First-principles data

crystal, case, method, remark, result
reaction CH3CH2CH2CH3* → CH3CH2CH2CH2* + H* on Si-terminated ZrSi2(021) (axes c < a < b), -, RPBE//rev-vdW-DF2, not checked against measurements, reaction energy with each species adsorbed separately -0.29 eV
CH₂CH(CH₂)O(ads) → CH₂CHCH₂(ads) + O(ads) on the Mo(110) surface, -, optB88-vdW//rev-vdW-DF2, not checked against measurements, reaction energy with each species adsorbed separately -1.90 eV
CH₃CHC(O)CHCCC(ads) → CH₂CHC(O)CHCCC(ads) + H(ads) on the Ir(211) surface, -, rev-vdW-DF2, not checked against measurements, reaction energy with each species adsorbed separately -0.51 eV
a-Si₃N₄ surface bearing 4.3 NH₂ groups and 4.3 NH groups per nm², "reaction N-H* + WCl5 → N-WCl4* + HCl at a full inhibitor layer of acetic acid (bound by AcOH + NH2* → C2H3O2* + NH3; 4.3 per nm²), less one molecule per cell,, 1.16 nm² supercell", rev-vdW-DF2//r²SCAN+rVV10, not checked against measurements; its edge-sharing tetrahedra may be unusually reactive; one patch of a glass that a learned potential made; the slab has a lower form, "reaction energy to the fully separated products, referenced to the separated reactants -0.35 eV"
c(4×4)β reconstruction of clean GaAs(001), "reaction PH2C(CH3)3(g) → PHC(CH3)3* + H* (dissociative adsorption) at the two atoms of one dimer (bare As and bare As), dimer at the centre of its block, simulation cell of 1.28 nm²", HSE06-D3(BJ)//r²SCAN+rVV10, not checked against measurements; other bonds change too, "energy of reaction, from isolated reactants to product 0.76 eV"
bond scission in Mo(NH)Cl₃* to give MoCl₃* and NH* on a β-Mo₂N(001) slab terminated by Mo and N atoms, -, RPBE//rev-vdW-DF2, this method puts whole depositions too far uphill; the program warned about an electronic state, reaction energy with each species adsorbed separately 0.49 eV
Si(CH₃)₃* → Si(CH₃)₂* + CH₃* on Al-terminated θ-CuAl₂(001), -, RPBE//rev-vdW-DF2, not checked against measurements, reaction energy with each species adsorbed separately -0.05 eV
SiI₃CH₂CHCH₂* → CH₂CHCH₂* + SiI₃* over Ni-terminated δ-Ni₂Si (100) (b < a < c), -, optB88-vdW//rev-vdW-DF2, not checked against measurements, reaction energy with each species adsorbed separately -1.09 eV
reaction CHCHCHCHCH* + O* → CHCHCHCHC* + OH* on the Co(0001) surface, -, RPBE//rev-vdW-DF2, not checked against measurements, reaction energy with each species adsorbed separately 0.07 eV
W(C₂H₅)_ads → W_ads + C₂H₅_ads on tungsten (110), -, rev-vdW-DF2, this method puts whole depositions too far uphill, reaction energy with each species adsorbed separately -0.27 eV
CH₂N_ads → CH₂_ads + N_ads on aluminum-terminated Al₃Ti(110), -, RPBE//rev-vdW-DF2, not checked against measurements, reaction energy with each species adsorbed separately -0.16 eV
amorphous HfO₂ film surface with an areal OH density of 6.7/nm², "reaction OH* + CF3COOH → O2CCF3* + H2O, 1.19 nm² supercell", r²SCAN+rVV10, not checked against measurements; one patch of a glass that a learned potential made, "energy of the adsorbed products relative to the separated reactants -1.69 eV; reaction energy to the fully separated products, referenced to the separated reactants -0.93 eV; product desorption energy 0.76 eV"